MnMgRb2F6 (space group Fm-3m, cubic), Au substitutional on Mg, site fraction 1/4 / vdW-DF / net spin magnetisation per cell 19 μB / maximum local spin moment 4.629 μB
1T-TiS2 (space group P-3m1), Mo substituting for Ti, 1 in 9 / r²SCAN+rVV10 / net spin magnetisation per cell 2.022 μB / maximum local spin moment 1.226 μB
rhombohedral TaBiBa2O6, Gd substitutional on Ba, site fraction 1/8 / r2SCAN / net spin magnetisation per cell 8 μB / maximum local spin moment 6.967 μB
CuY3SiSe7 (space group P63, hexagonal), I substitutional on Se (site 2 of 3), site fraction 1/14 / SOGGA (remark: doubtful) / net spin magnetisation per cell 0.373 μB / maximum local spin moment 0.069 μB
Ga3Fe (space group P42/mnm, tetragonal), Mn substitutional on Fe, site fraction 1/8 / PBEsol / net spin magnetisation per cell 1 μB / maximum local spin moment 0.808 μB
Ba2CdAsBi (space group Cmc21, orthorhombic), Ge substitutional on As, site fraction 1/6 / AM05 (remark: doubtful: the moment doesn't fit the electron count, so bands are partly filled on this k-mesh) / net spin magnetisation per cell 0.519 μB / maximum local spin moment 0.110 μB
Ca6TiO8 (space group Fm-3m), neutral Ca vacancy, 30-atom cell / r2SCAN / net spin magnetisation per cell 1.997 μB / maximum local spin moment 0.341 μB
Al2Ga4N5P (space group Cm, monoclinic), neutral Ga-site vacancy (site 3 of 4), 36 atoms per supercell / AM05 (remark: doubtful) / net spin magnetisation per cell 1.018 μB
ZnSiO3 ilmenite, B substitutional on Si, site fraction 1/8 / r2SCAN / net spin magnetisation per cell 1 μB / maximum local spin moment 0.202 μB
zinc-blende ZnS (space group F-43m, cubic), Ti substitutional on Zn, site fraction 1/16 / vdW-DF / net spin magnetisation per cell 2 μB / maximum local spin moment 1.720 μB
MoRb2Br5I (space group I4mm, tetragonal), neutral Mo-site vacancy, 36 atoms per supercell / HISS / net spin magnetisation per cell 6 μB / maximum local spin moment 1.684 μB
Ba2SH2 (space group P-3m1), Sb substituting for S, 1 in 6 / PBEsol+SOC (remark: doubtful: the moment doesn't fit the electron count, so bands are partly filled on this k-mesh) / net spin magnetisation per cell 0.869 μB / maximum local spin moment 0.214 μB / maximum magnitude of the site-projected orbital moment 0.096 μB
Bi2MnS4 (space group I41/amd, tetragonal), Cd substitutional on Bi, site fraction 1/8 / rMS-RPBEl (remark: doubtful) / net spin magnetisation per cell 0.048 μB / maximum local spin moment 4.147 μB
P2S5 (space group C2/c), Si substituting for P, 1 in 8 / r²SCAN+D3(BJ) / net spin magnetisation per cell 1 μB / maximum local spin moment 0.340 μB
KGeF2Cl (space group P21/m), neutral F vacancy, 40-atom cell / PBEsol / net spin magnetisation per cell 1 μB / maximum local spin moment 0.113 μB
VMoO5 (space group P4/n), Cr substituting for V, 1 in 4 / TASK / net spin magnetisation per cell 4.991 μB / maximum local spin moment 2.228 μB
LuH2O2Cl (space group Pnma), N substituting for O (site 2 of 2), 6.25% N / BLYP+D3 / net spin magnetisation per cell 1 μB / maximum local spin moment 0.663 μB
ScCsS2 (space group R-3m, rhombohedral), Ti substitutional on Sc, site fraction 1/7 / r²SCAN+rVV10 / net spin magnetisation per cell 1 μB / maximum local spin moment 0.823 μB
AlMnAg2S4 (space group I-4, tetragonal), neutral Ag-site vacancy (site 1 of 2), 32 atoms per supercell / HSE03 / net spin magnetisation per cell 15 μB / maximum local spin moment 4.234 μB
HfI4 (space group P-1, triclinic), neutral H interstitial, 30 atoms per supercell / PBEsol / net spin magnetisation per cell 1 μB / maximum local spin moment 0.393 μB
Ba3MgTa2O9 (space group P-3m1), Mo substituting for Ta, 1 in 6 / r2SCAN / net spin magnetisation per cell 1 μB
ordered Ga0.4Al0.6N (space group I4/mmm, tetragonal), Zn substitutional on Al (site 1 of 2), site fraction 1/15 / HSE06 (remark: doubtful) / net spin magnetisation per cell 0.500 μB / maximum local spin moment 0.075 μB
ordered In0.2Ga0.8P (space group R3m, rhombohedral), neutral Ga-site vacancy (site 2 of 4), 30 atoms per supercell / PBEsol (remark: doubtful: the moment doesn't fit the electron count, so bands are partly filled on this k-mesh) / net spin magnetisation per cell 0.563 μB / maximum local spin moment 0.117 μB
ordered Ga0.75Al0.25As (space group R3m, rhombohedral), Pb substitutional on Al (site 2 of 2), site fraction 1/6 / r²SCAN+rVV10 (remark: doubtful) / net spin magnetisation per cell 0.339 μB / maximum local spin moment 0.036 μB